First-principles data

crystal & case & functional & remark & result \\
\hline
gaseous MoCl3I & name: trichloroiodomolybdenum & G0W0@ωB97X-D3(BJ)//ωB97X-D3(BJ) & not checked against measurements & EB of occupied level 7 (numbered from the HOMO, degenerate levels grouped) 12.7 eV; EB of occupied level 8 (numbered from the HOMO, degenerate levels grouped) 13.0 eV; EB of occupied level 9 (numbered from the HOMO, degenerate levels grouped) 13.8 eV; EB of occupied level 10 (numbered from the HOMO, degenerate levels grouped) 14.0 eV; EB of occupied level 11 (numbered from the HOMO, degenerate levels grouped) 21.4 eV; EB of occupied level 12 (numbered from the HOMO, degenerate levels grouped) 25.1 eV \\
gaseous Ru(OAc)3 & name: tris(acetato)ruthenium & G0W0@ωB97X-D3(BJ)//ωB97X-D3(BJ) & not checked against measurements & EB of occupied level 7 (numbered from the HOMO, degenerate levels grouped) 11.7 eV; EB of occupied level 8 (numbered from the HOMO, degenerate levels grouped) 12.0 eV; EB of occupied level 9 (numbered from the HOMO, degenerate levels grouped) 12.4 eV; EB of occupied level 10 (numbered from the HOMO, degenerate levels grouped) 12.7 eV; EB of occupied level 11 (numbered from the HOMO, degenerate levels grouped) 13.8 eV; EB of occupied level 12 (numbered from the HOMO, degenerate levels grouped) 14.2 eV \\
gaseous Ph & name: phenyl radical & G0W0@ωB97X-D3(BJ)//ωB97X-D3(BJ) & not checked against measurements & EB of occupied level 7 (numbered from the HOMO, degenerate levels grouped) 13.8 eV; EB of occupied level 8 (numbered from the HOMO, degenerate levels grouped) 14.9 eV; EB of occupied level 9 (numbered from the HOMO, degenerate levels grouped) 15.4 eV; EB of occupied level 10 (numbered from the HOMO, degenerate levels grouped) 15.7 eV; EB of occupied level 11 (numbered from the HOMO, degenerate levels grouped) 17.4 eV; EB of occupied level 12 (numbered from the HOMO, degenerate levels grouped) 19.4 eV \\
gaseous Ta(NMe2)3 & name: tris(dimethylamido)tantalum & G0W0@ωB97X-D3(BJ)//ωB97X-D3(BJ) & not checked against measurements & EB of occupied level 7 (numbered from the HOMO, degenerate levels grouped) 13.2 eV; EB of occupied level 8 (numbered from the HOMO, degenerate levels grouped) 13.9 eV; EB of occupied level 9 (numbered from the HOMO, degenerate levels grouped) 15.0 eV; EB of occupied level 10 (numbered from the HOMO, degenerate levels grouped) 15.3 eV; EB of occupied level 11 (numbered from the HOMO, degenerate levels grouped) 15.4 eV; EB of occupied level 12 (numbered from the HOMO, degenerate levels grouped) 15.5 eV \\
gaseous PO(OMe)2 & name: dimethoxooxophosphorus & G0W0@ωB97X-D3(BJ)//ωB97X-D3(BJ) & not checked against measurements & EB of occupied level 7 (numbered from the HOMO, degenerate levels grouped) 13.4 eV; EB of occupied level 8 (numbered from the HOMO, degenerate levels grouped) 13.5 eV; EB of occupied level 9 (numbered from the HOMO, degenerate levels grouped) 14.0 eV; EB of occupied level 10 (numbered from the HOMO, degenerate levels grouped) 15.0 eV; EB of occupied level 11 (numbered from the HOMO, degenerate levels grouped) 15.4 eV; EB of occupied level 12 (numbered from the HOMO, degenerate levels grouped) 15.5 eV \\
gaseous Al(CF3)2 & name: bis(trifluoromethyl)aluminium & G0W0@ωB97X-D3(BJ)//ωB97X-D3(BJ) & not checked against measurements & EB of occupied level 7 (numbered from the HOMO, degenerate levels grouped) 15.7 eV; EB of occupied level 8 (numbered from the HOMO, degenerate levels grouped) 16.8 eV; EB of occupied level 9 (numbered from the HOMO, degenerate levels grouped) 19.1 eV; EB of occupied level 10 (numbered from the HOMO, degenerate levels grouped) 19.8 eV; EB of occupied level 11 (numbered from the HOMO, degenerate levels grouped) 19.9 eV; EB of occupied level 12 (numbered from the HOMO, degenerate levels grouped) 23.3 eV \\
gaseous SiH(OMe)3 & name: trimethoxysilane & G0W0@ωB97X-D3(BJ)//ωB97X-D3(BJ) & - & EB of occupied level 7 (numbered from the HOMO, degenerate levels grouped) 15.7 eV; EB of occupied level 8 (numbered from the HOMO, degenerate levels grouped) 15.9 eV; EB of occupied level 9 (numbered from the HOMO, degenerate levels grouped) 16.3 eV; EB of occupied level 10 (numbered from the HOMO, degenerate levels grouped) 16.7 eV; EB of occupied level 11 (numbered from the HOMO, degenerate levels grouped) 18.3 eV \\
gaseous SeS2 & name: selenium disulfide & G0W0@ωB97X-D3(BJ)//ωB97X-D3(BJ) & not checked against measurements; spin-contaminated & EB of occupied level 7 (numbered from the HOMO, degenerate levels grouped) 22.1 eV; EB of occupied level 8 (numbered from the HOMO, degenerate levels grouped) 25.8 eV \\
gaseous SnMe2(tBu) & name: (tert-butyl)dimethyltin & G0W0@ωB97X-D3(BJ)//ωB97X-D3(BJ) & not checked against measurements & EB of occupied level 7 (numbered from the HOMO, degenerate levels grouped) 13.1 eV; EB of occupied level 8 (numbered from the HOMO, degenerate levels grouped) 13.5 eV; EB of occupied level 9 (numbered from the HOMO, degenerate levels grouped) 13.6 eV; EB of occupied level 10 (numbered from the HOMO, degenerate levels grouped) 13.9 eV; EB of occupied level 11 (numbered from the HOMO, degenerate levels grouped) 14.1 eV; EB of occupied level 12 (numbered from the HOMO, degenerate levels grouped) 14.1 eV \\
gaseous Rh(C5Me5)(CO)2 & name: dicarbonyl(pentamethylcyclopentadienyl)rhodium & G0W0@ωB97X-D3(BJ)//ωB97X-D3(BJ) & not checked against measurements & EB of occupied level 7 (numbered from the HOMO, degenerate levels grouped) 11.9 eV; EB of occupied level 8 (numbered from the HOMO, degenerate levels grouped) 12.0 eV; EB of occupied level 9 (numbered from the HOMO, degenerate levels grouped) 12.7 eV; EB of occupied level 10 (numbered from the HOMO, degenerate levels grouped) 13.1 eV; EB of occupied level 11 (numbered from the HOMO, degenerate levels grouped) 13.5 eV; EB of occupied level 12 (numbered from the HOMO, degenerate levels grouped) 14.1 eV \\
gaseous [TaF5]2 & name: tantalum pentafluoride dimer & G0W0@ωB97X-D3(BJ)//ωB97X-D3(BJ) & not checked against measurements & EB of occupied level 7 (numbered from the HOMO, degenerate levels grouped) 17.7 eV; EB of occupied level 8 (numbered from the HOMO, degenerate levels grouped) 18.2 eV; EB of occupied level 9 (numbered from the HOMO, degenerate levels grouped) 18.2 eV; EB of occupied level 10 (numbered from the HOMO, degenerate levels grouped) 18.7 eV; EB of occupied level 11 (numbered from the HOMO, degenerate levels grouped) 19.3 eV; EB of occupied level 12 (numbered from the HOMO, degenerate levels grouped) 36.5 eV \\
gaseous RhCl(PF3) & name: chloro(trifluorophosphine)rhodium & G0W0@ωB97X-D3(BJ)//ωB97X-D3(BJ) & not checked against measurements; a ground state's spin is unsure & EB of occupied level 7 (numbered from the HOMO, degenerate levels grouped) 11.7 eV; EB of occupied level 8 (numbered from the HOMO, degenerate levels grouped) 11.8 eV; EB of occupied level 9 (numbered from the HOMO, degenerate levels grouped) 12.3 eV; EB of occupied level 10 (numbered from the HOMO, degenerate levels grouped) 12.5 eV; EB of occupied level 11 (numbered from the HOMO, degenerate levels grouped) 14.6 eV; EB of occupied level 12 (numbered from the HOMO, degenerate levels grouped) 15.1 eV \\
gaseous PF2 & name: phosphorus difluoride & G0W0@ωB97X-D3(BJ)//ωB97X-D3(BJ) & not checked against measurements & EB of occupied level 7 (numbered from the HOMO, degenerate levels grouped) 17.7 eV; EB of occupied level 8 (numbered from the HOMO, degenerate levels grouped) 18.8 eV; EB of occupied level 9 (numbered from the HOMO, degenerate levels grouped) 21.4 eV; EB of occupied level 10 (numbered from the HOMO, degenerate levels grouped) 22.3 eV; EB of occupied level 11 (numbered from the HOMO, degenerate levels grouped) 38.2 eV; EB of occupied level 12 (numbered from the HOMO, degenerate levels grouped) 38.9 eV \\
gaseous TaOF3 & name: trifluorooxotantalum & G0W0@ωB97X-D3(BJ)//ωB97X-D3(BJ) & not checked against measurements & EB of occupied level 7 (numbered from the HOMO, degenerate levels grouped) 27.8 eV; EB of occupied level 8 (numbered from the HOMO, degenerate levels grouped) 37.3 eV \\
gaseous MoO2(Me-amd) & name: (N,N'-dimethylacetamidinato)dioxomolybdenum & G0W0@ωB97X-D3(BJ)//ωB97X-D3(BJ) & not checked against measurements & EB of occupied level 7 (numbered from the HOMO, degenerate levels grouped) 11.7 eV; EB of occupied level 8 (numbered from the HOMO, degenerate levels grouped) 12.0 eV; EB of occupied level 9 (numbered from the HOMO, degenerate levels grouped) 12.3 eV; EB of occupied level 10 (numbered from the HOMO, degenerate levels grouped) 13.0 eV; EB of occupied level 11 (numbered from the HOMO, degenerate levels grouped) 13.1 eV; EB of occupied level 12 (numbered from the HOMO, degenerate levels grouped) 13.3 eV \\
gaseous PCl & name: phosphorus monochloride & G0W0@ωB97X-D3(BJ)//ωB97X-D3(BJ) & not checked against measurements & EB of occupied level 7 (numbered from the HOMO, degenerate levels grouped) 26.4 eV \\
gaseous ZrCp(OH)2 & name: (cyclopentadienyl)dihydroxozirconium & G0W0@ωB97X-D3(BJ)//ωB97X-D3(BJ) & not checked against measurements & EB of occupied level 7 (numbered from the HOMO, degenerate levels grouped) 11.8 eV; EB of occupied level 8 (numbered from the HOMO, degenerate levels grouped) 13.2 eV; EB of occupied level 9 (numbered from the HOMO, degenerate levels grouped) 13.5 eV; EB of occupied level 10 (numbered from the HOMO, degenerate levels grouped) 13.8 eV; EB of occupied level 11 (numbered from the HOMO, degenerate levels grouped) 16.1 eV; EB of occupied level 12 (numbered from the HOMO, degenerate levels grouped) 17.6 eV \\
gaseous Ta(NEt2)2 & name: bis(diethylamido)tantalum & G0W0@ωB97X-D3(BJ)//ωB97X-D3(BJ) & not checked against measurements & EB of occupied level 7 (numbered from the HOMO, degenerate levels grouped) 11.1 eV; EB of occupied level 8 (numbered from the HOMO, degenerate levels grouped) 12.3 eV; EB of occupied level 9 (numbered from the HOMO, degenerate levels grouped) 12.7 eV; EB of occupied level 10 (numbered from the HOMO, degenerate levels grouped) 13.1 eV; EB of occupied level 11 (numbered from the HOMO, degenerate levels grouped) 13.5 eV; EB of occupied level 12 (numbered from the HOMO, degenerate levels grouped) 13.8 eV \\
gaseous SiH3(CH2Ph) & name: (benzyl)silane & G0W0@ωB97X-D3(BJ)//ωB97X-D3(BJ) & - & EB of occupied level 7 (numbered from the HOMO, degenerate levels grouped) 13.1 eV; EB of occupied level 8 (numbered from the HOMO, degenerate levels grouped) 13.8 eV; EB of occupied level 9 (numbered from the HOMO, degenerate levels grouped) 14.3 eV; EB of occupied level 10 (numbered from the HOMO, degenerate levels grouped) 15.6 eV; EB of occupied level 11 (numbered from the HOMO, degenerate levels grouped) 17.0 eV; EB of occupied level 12 (numbered from the HOMO, degenerate levels grouped) 17.7 eV \\
gaseous WF5(OH) & name: pentafluoro(hydroxo)tungsten & G0W0@ωB97X-D3(BJ)//ωB97X-D3(BJ) & not checked against measurements & EB of occupied level 7 (numbered from the HOMO, degenerate levels grouped) 18.3 eV; EB of occupied level 8 (numbered from the HOMO, degenerate levels grouped) 18.9 eV; EB of occupied level 9 (numbered from the HOMO, degenerate levels grouped) 20.4 eV; EB of occupied level 10 (numbered from the HOMO, degenerate levels grouped) 32.8 eV; EB of occupied level 11 (numbered from the HOMO, degenerate levels grouped) 36.7 eV; EB of occupied level 12 (numbered from the HOMO, degenerate levels grouped) 37.6 eV \\
gaseous MoF3 & name: molybdenum trifluoride & G0W0@ωB97X-D3(BJ)//ωB97X-D3(BJ) & not checked against measurements & EB of occupied level 7 (numbered from the HOMO, degenerate levels grouped) 16.8 eV; EB of occupied level 8 (numbered from the HOMO, degenerate levels grouped) 36.1 eV; EB of occupied level 9 (numbered from the HOMO, degenerate levels grouped) 36.7 eV \\
gaseous MoCl2(PMe3)2 & name: dichlorobis(trimethylphosphine)molybdenum & G0W0@ωB97X-D3(BJ)//ωB97X-D3(BJ) & not checked against measurements; a ground state's spin is unsure & EB of occupied level 7 (numbered from the HOMO, degenerate levels grouped) 9.8 eV; EB of occupied level 8 (numbered from the HOMO, degenerate levels grouped) 10.1 eV; EB of occupied level 9 (numbered from the HOMO, degenerate levels grouped) 10.2 eV; EB of occupied level 10 (numbered from the HOMO, degenerate levels grouped) 10.4 eV; EB of occupied level 11 (numbered from the HOMO, degenerate levels grouped) 10.4 eV; EB of occupied level 12 (numbered from the HOMO, degenerate levels grouped) 10.6 eV \\